DFT results

baddeleyite-type HfO2, H–Nb defect pair (H_i–Nb_Hf), total spin moment of 0 μB in the 0 charge state and 1 μB in the -1 charge state
functional: DFT (r2SCAN)
remark: from an extrapolated curve; such barriers missed their lab check, and real ones can be far lower
classical barrier to electron trapping by the defect in charge state 0, from configuration-coordinate curves: 0.01 eV

amorphous In-Zn oxide (In:Zn = 1:1), In atom (bonded to 5 O; to 6 O without the defect; 2.46 Å from the defect) at an O vacancy (charge 0; the missing O was bonded to 4 In; nearest metals In at 1.4 Å, In at 2.0 Å, In at 2.4 Å, In at 2.5 Å and Zn at 3.3 Å)
functional: HSE06 on r²SCAN geometries
remark: such values missed their lab check, which had only other elements; a learned potential made the glass
¹¹⁵In quadrupolar coupling constant C_Q: 303 MHz

one Nb atom on free-standing monolayer 1T-TiS2 with two S vacancies, one in each face and as close as they can be
functional: RPBE on r²SCAN+rVV10 geometries
remark: the same calculation in r2SCAN+rVV10 missed its lab check; includes a lasting relaxation of the sheet; the empty opening is metastable
E_sheet + E_free atom − E_sheet+atom at the most stable site: 5.65 eV
transition-state energy for penetration relative to the free atom: -4.51 eV
ΔE at the most stable site, relative to an adatom on the defect-free sheet: -0.22 eV
transition-state energy of through-layer migration, adatom on the pristine layer as reference: 0.92 eV

corundum (Al2O3), Al-site Ni (Ni_Al), -2 charge state, S = 1/2, symmetry close to C1
functional: DD-PBE0 on HSE06 geometries
total aluminum spin population: 0.00 electrons
total nickel spin population: 0.95 electrons
total oxygen spin population: 0.05 electrons

(0001) surface of β-Si3N4 bearing 6.0 NH2 and 6.0 NH per square nanometer, band of the antisymmetric Si-O stretch of O bonded to C and Si (mixed with the skeletal bend at Si bonded to C, N and two O; one mode per cell) at the reacting site after the step N-H* + Si(nPr)(OMe)3 → N-Si(nPr)(OMe)2* + MeOH, A_cell = 1.5 nm²
functional: r²SCAN+rVV10
remark: not checked against measurements; the product may have lower forms
IIR per cell (E ⊥ surface): 10 km/mol

4H-SiC (P63mc), N on C's site next to interstitial N, 4H polytype, charge +1, Cs symmetry, local vibrational mode: the 4th highest of 5, in a phonon gap
functional: DFT (r2SCAN)
remark: its lab check passed, but had no case like this
change in harmonic vibrational wavenumber upon ¹⁵N labeling of both ¹⁴N atoms in the defect: -4.3 cm^-1

the aqueous oxidation of the Si-H bond of SiH(GeH3)(OH)-H (a cluster model of SiGe) by H2O2, 3 further explicit waters, etchant at 1 mol/L, multistep oxidation
functional: ωB97M-V/SMD//B3LYP-D4
remark: this method missed its lab check
in vacuo electronic energy contribution to the free energy of activation at 25 °C: 14.2 kJ mol⁻¹
implicit solvation contribution to the free energy barrier at 25 °C: 52.4 kJ mol⁻¹
contribution of the zero-point energy change to the free energy of activation at 25 °C: 3.6 kJ mol⁻¹
thermal enthalpy contribution to the Gibbs free energy of activation at 25 °C: -5.7 kJ mol⁻¹
entropy correction (-TΔS) to the Gibbs activation energy at 25 °C: 63.0 kJ mol⁻¹

polar orthorhombic (Pca21) Hf0.5Zr0.5O2 with Sn on 6.25% of the cation sites, (001) film, 0% biaxial strain, Hf15Zr15Sn2O64 SQS cell, homogeneous polarization switching via the tetragonal phase
functional: r²SCAN+rVV10
mean anion–cation relative displacement: 0.561 Å
mean effective charge of an anion over its switching displacement: -1.95 e

As_Se-substituted γ-InSe (R3m) at an As fraction of 2% on the Se site, 3.4×10²⁰ cm⁻³, layered bulk, q = 0 dopants in a periodic supercell, site adjacent to 3 In on the −z side of its layer, cell fixed at the host r2SCAN+rVV10 lattice, dopant site 3m, spin-orbit coupling not included
functional: r²SCAN on r²SCAN+rVV10 geometries
remark: not checked against measurements; another form is close in energy, and other methods may prefer it
hole Fermi energy (Ev − EF) with the acceptors replaced by host atoms and their holes compensated by jellium: 0.239 eV

(101) surface of α-cristobalite SiO2 with 4.9 Q³ silanols/nm², band of the rock of CH3 bonded to Si (mixed with the antisymmetric Si-C stretch of CH3 bonded to Si; the 2nd highest in wavenumber of 3 such; 2 modes per cell) at the reacting site before the step O-SiMe3* + Al2Me6 → O-Al2Me5* + SiMe4 (earlier: SiMe3(NMe2) binds at O-H and loses NMe2 as HNMe2), A_cell = 1.6 nm²
functional: rev-vdW-DF2
remark: such values missed their lab check in r2SCAN+rVV10
mean harmonic wavenumber weighted by IR intensity: 749 cm^-1

H-covered Si(110) surface, band of the Ge-H stretch of GeH bonded to three Si (2 modes per cell) at the reacting site before the step H* + H* → H2(g) (at two top atoms that face each other across a trough (Ge-H and Ge-H)), A_cell = 1.3 nm²
functional: rev-vdW-DF2
remark: not checked against measurements
IIR per cell (E ⊥ surface): 30 km/mol

Ir(MeCp)(cod) adsorbed on Ir(211) precovered with 7.7 CO per nm², 1.82 nm² cell, cod: 1,5-cyclooctadiene
functional: RPBE//rev-vdW-DF2
remark: the same calculation in rev-vdW-DF2 missed its lab check on clean surfaces
E_ads (negative if bound): 1.57 eV

non-crystalline In–Ga–Zn oxide with [In]:[Ga]:[Zn] = 1:2:1, Zn atom (bonded to 4 O; 2.84 Å from the defect) at interstitial H (charge +1; as a hydroxyl; nearest metals Zn at 2.4 Å, Ga at 2.5 Å, In at 2.7 Å, Zn at 2.8 Å and Zn at 2.9 Å)
functional: HSE06 on r²SCAN geometries
remark: such values missed their lab check; a learned potential made the glass
⁶⁷Zn NQCC (C_Q): -24.3 MHz

the aqueous cleavage of the Si-Si bond of SiF-Si at a corner of a ten-atom cage cut from silicon and capped with H, as on a (111) face (a cluster model of silicon) by NH2O⁻, 3 further explicit waters, etchant at 1 mol/L, associative path
functional: r²SCAN-D4/SMD//B3LYP-D4
remark: this method missed its lab check
free energy of the pre-reaction complex with respect to the isolated reactants at 25 °C: 24.0 kJ mol⁻¹
Gibbs free energy of the first transition state (Si-O bond formation) relative to the separated reactants at 25 °C: 28.7 kJ mol⁻¹
relative free energy ΔG of the adduct IM1 at 25 °C (separated reactants taken as zero): -17.7 kJ mol⁻¹
Gibbs energy of the second transition state relative to the separated reactants (Si-O forms and Si-Si breaks, 25 °C): 39.2 kJ/mol
G_rel of intermediate 2 after bond scission and attachment of a new group to the center (25 °C, reference: separated reactants): 23.7 kJ mol⁻¹
Gibbs free energy of TS3 (H transfer) relative to the separated reactants at 25 °C: 14.9 kJ mol⁻¹

triclinic Ge4SeS3 (P-1, no. 2), Ge-site La (La_Ge), atomically ordered alloy, substitution at the 2i Wyckoff site, 3 neighbouring S atoms, average site–S distance 2.44 Å
functional: r²SCAN+rVV10
QTAIM charge of the La atom with the defect in the +1 charge state: 1.86 e

bare Ge(100) slab with p(2×2) dimer buckling, S atom (bonded to H and C, and to Ge of the surface) of intact adsorbed MeSH, coverage = 0.78/nm2
functional: r²SCAN ΔSCF on r²SCAN+rVV10 geometries
remark: not checked against measurements
initial-state part of the S 2p3/2 shift (relative to S bonded to H and C in gaseous MeSH): 2.51 eV